Crystal & Symmetry & Case & Functional & Electron work function [eV] \\
\hline
RhCo(112̄0) surface & P6̄m2 & film thickness 5.3 Å & DFT (PBE) & 4.54 \\